When TlInP2 (P-4m2) is calculated with r2SCAN+rVV10, the net magnetic moment μ is 0.0 μ_B/atom. When tetragonal Ga₃₈As₃₃ (No. 115) is calculated with r2SCAN+rVV10, the net magnetic moment μ is 0.0 μ_B/atom. We ran r2SCAN+rVV10 on orthorhombic Mg₁₇OsS₁₈ (No. 47) and found that its net magnetic moment μ is 0.0 μ_B/atom. We ran r2SCANh on triclinic Ag₁₅Cd₈GaGe₈S₃₂ (No. 1) and found that its net magnetic moment μ is 0.0 μ_B/atom. When rhombohedral Cd₁₂Zn₃InNTe₁₅ (No. 160) is calculated with HSE06, the net magnetic moment μ is 0.0 μ_B/atom. We ran r2SCAN on triclinic LiCaLu₃₁O₄₆ (No. 1) and found that its net magnetic moment μ is 0.0 μ_B/atom. When orthorhombic Cs₃Mn₂Se₄ (No. 63) is calculated with r2SCAN+rVV10, the net magnetic moment μ is 0.0 μ_B/atom. We ran r2SCAN on Cu2NiSi (P4/nmm) and found that its net magnetic moment μ is 0.0 μ_B/atom. When hexagonal LaHf₃N₄ (No. 194) is calculated with r2SCAN, the net magnetic moment μ is 0.0 μ_B/atom. We ran r2SCAN on Zr29Si8C8N30 (P-3m1) and found that its net magnetic moment μ is 0.0 μ_B/atom. We ran r2SCAN on monoclinic CsAlSi₂As₄ (No. 3) and found that its net magnetic moment μ is 0.0 μ_B/atom. We ran HSE06 on orthorhombic GaAl₂As₂P (No. 36) and found that its net magnetic moment μ is 0.0 μ_B/atom.